| Crystal | Space group | System | Functional | Remark | ZFS parameter D (spin-spin only) [MHz] | Magnitude of the transverse zero-field splitting from dipolar spin-spin coupling alone [MHz] |
|---|---|---|---|---|---|---|
| 4H-silicon carbide | P6₃mc, hexagonal | Si-site Mg next to Si-site Ga, 4H polytype, charge -1, spin 1, on the hexagonal site of Si and the quasi-cubic site of Si, about C1 symmetry | HSE06 | such values missed their lab check; the ground state is unsure; not corrected for spin contamination; D's sign means little | -1751 | 505 |